{"formula": "titanium substituted for rhodium at the coincidence interface of RhAl(110) and oxygen-terminated alpha-quartz SiO2(0001)", "case": "1.25 nm² of interface per solute atom, surface cell ratio 10:6, relative rotation 0°, residual SiO2 strain 0.9% / -1.1%", "xc": "r2SCAN", "remark": "not checked against measurements; an idealized interface, with no sites tried inside the SiO2; the partner has distorted; the conductor would break within itself first; the fracture surfaces are metastable; the bare oxygen-rich face may have a lower form", "E_FS^seg, bulk RhAl substitutional site to RhAl fracture surface (negative if bound) [eV]": -3.83}